Simulation summary

According to r2SCAN+rVV10, H2 La3 Si3 (Cmcm) has a mass density of 5.28 g cm⁻³, an E_coh per atom of 4.80 eV atom⁻¹ and a density of states at the Fermi energy of 0.231 per eV per atom. At the DFT-r2SCAN level, Ge1 Ni2 Sr1 (Cmcm) shows a mass density of 5.97 g cm⁻³, a formation energy ΔE_cp relative to the most competing phases of 60 meV atom⁻¹, an E_coh per atom of 4.10 eV atom⁻¹ and a density of states at the Fermi energy of 0.39 per eV per atom. According to DFT-r2SCAN, Ba1 Ga2 In2 (I4/mmm) has a mass density of 6.50 g cm⁻³, a formation energy ΔE_cp relative to the most competing phases of 1 meV atom⁻¹, an E_coh per atom of 3.01 eV atom⁻¹ and a density of states at the Fermi energy of 0.19 per eV per atom. According to r2SCAN+rVV10, K2 O2 (Immm) has a mass density of 2.47 g cm⁻³, a formation energy ΔE_cp relative to the most competing phases of -98 meV atom⁻¹ and an E_coh per atom of 3.11 eV atom⁻¹. In the lab, K2 O2 (Cmce) shows a density of 2.4 g/cm³. At the DFT-r2SCAN level, H3 Hf1 Ti1 (Pma2) shows a mass density of 8.23 g cm⁻³, a formation energy ΔE_cp relative to the most competing phases of 10 meV atom⁻¹, an E_coh per atom of 4.11 eV atom⁻¹ and a density of states at the Fermi energy of 0.19 per eV per atom. According to DFT-r2SCAN, Be2 Li1 Pd1 (Fm3̄m) has a mass density of 5.12 g cm⁻³, a formation energy ΔE_cp relative to the most competing phases of 82 meV atom⁻¹, an E_coh per atom of 3.59 eV atom⁻¹ and a density of states at the Fermi energy of 0.30 per eV per atom. According to r2SCAN+rVV10, In1 Tb2 Tc1 (Fm3̄m) has a mass density of 9.62 g cm⁻³, a formation energy ΔE_cp relative to the most competing phases of 196 meV atom⁻¹ and a density of states at the Fermi energy of 0.52 per eV per atom. According to r2SCAN+rVV10, I2 Se1 Y2 (P3̄m1) has a mass density of 5.42 g cm⁻³, a formation energy ΔE_cp relative to the most competing phases of -43 meV atom⁻¹, an E_coh per atom of 4.61 eV atom⁻¹ and a density of states at the Fermi energy of 0.32 per eV per atom. According to DFT-r2SCAN, F4 Fe1 I1 Tl2 (P2₁/c) has a mass density of 6.77 g cm⁻³, a formation energy ΔE_cp relative to the most competing phases of 23 meV atom⁻¹ and an E_coh per atom of 3.69 eV atom⁻¹. At the DFT-r2SCAN level, Li2In3 (P4/nmm) shows a mass density of 5.66 g cm⁻³, a formation energy ΔE_cp relative to the most competing phases of 44 meV atom⁻¹, an E_coh per atom of 2.35 eV atom⁻¹ and a density of states at the Fermi energy of 0.36 per eV per atom. According to DFT-r2SCAN, Au2 Li4 Pt3 Zr1 (P4/mmm) has a mass density of 12.01 g cm⁻³, a formation energy ΔE_cp relative to the most competing phases of 49 meV atom⁻¹, an E_coh per atom of 4.28 eV atom⁻¹ and a density of states at the Fermi energy of 0.30 per eV per atom. According to DFT-PBE, Al6 Ca1 Pt1 (P4/mmm) has a mass density of 4.20 g cm⁻³, a formation energy ΔE_cp relative to the most competing phases of 35 meV atom⁻¹, an E_coh per atom of 3.98 eV atom⁻¹ and a density of states at the Fermi energy of 0.33 per eV per atom. At the r2SCAN+rVV10 level, As1 Br1 Ga1 (P3̄m1) shows a mass density of 4.57 g cm⁻³, a formation energy ΔE_cp relative to the most competing phases of 39 meV atom⁻¹ and an E_coh per atom of 3.09 eV atom⁻¹. At the r2SCAN+rVV10 level, Cl6 Li1 Tl2 Y1 (R3̄) shows a mass density of 4.56 g cm⁻³, a formation energy ΔE_cp relative to the most competing phases of 19 meV atom⁻¹ and an E_coh per atom of 3.87 eV atom⁻¹. When Cl6 Li1 Tl2 Y1 (phase not stated) is measured, the density is 4.58 g/cm³ (single crystal, 1% Ce-doped). At the r2SCAN+rVV10 level, SiCN (Pbcn) shows a mass density of 2.46 g cm⁻³, a formation energy ΔE_cp relative to the most competing phases of 284 meV atom⁻¹ and an E_coh per atom of 6.33 eV atom⁻¹. According to DFT-r2SCAN, NiAs-type TiSb (nonmagnetic calculation) has a mass density of 6.39 g cm⁻³, an E_coh per atom of 4.18 eV atom⁻¹ and a density of states at the Fermi energy of 0.829 per eV per atom. At the DFT-r2SCAN level, Ca1 N2 Se2 Th2 (R3̄m) shows a mass density of 7.51 g cm⁻³, a formation energy ΔE_cp relative to the most competing phases of 4 meV atom⁻¹ and an E_coh per atom of 6.32 eV atom⁻¹. According to r2SCAN+rVV10, Cd1 Li2 Zn1 (F4̄3m) has a mass density of 4.94 g cm⁻³, a formation energy ΔE_cp relative to the most competing phases of 14 meV atom⁻¹, an E_coh per atom of 1.77 eV atom⁻¹ and a density of states at the Fermi energy of 0.30 per eV per atom. According to vdW-DF-cx, ThBi2Te (Cmcm) has a mass density of 10.13 g cm⁻³, a formation energy ΔE_cp relative to the most competing phases of 24 meV atom⁻¹ and a density of states at the Fermi energy of 0.21 per eV per atom. At the DFT-r2SCAN level, Na1 S4 Sc1 Zn2 (P3m1) shows a mass density of 3.41 g cm⁻³, a formation energy ΔE_cp relative to the most competing phases of 10 meV atom⁻¹ and an E_coh per atom of 3.97 eV atom⁻¹. According to DFT-r2SCAN, Cd2 Cu3 Zn1 (R3̄m) has a mass density of 9.07 g cm⁻³, a formation energy ΔE_cp relative to the most competing phases of -2 meV atom⁻¹, an E_coh per atom of 2.60 eV atom⁻¹ and a density of states at the Fermi energy of 0.33 per eV per atom. At the DFT-r2SCAN level, Na2 O6 Ti1 U1 (P2₁/c) shows a mass density of 5.83 g cm⁻³ and an E_coh per atom of 5.89 eV atom⁻¹. According to r2SCAN+rVV10, As2 Sr1 (P2₁/m) has a mass density of 5.16 g cm⁻³, a formation energy ΔE_cp relative to the most competing phases of 23 meV atom⁻¹, an E_coh per atom of 3.61 eV atom⁻¹ and a density of states at the Fermi energy of 0.05 per eV per atom. According to DFT-r2SCAN, half-Heusler LiMgP has a mass density of 1.92 g cm⁻³ and a formation energy ΔE_cp relative to the most competing phases of -88 meV atom⁻¹.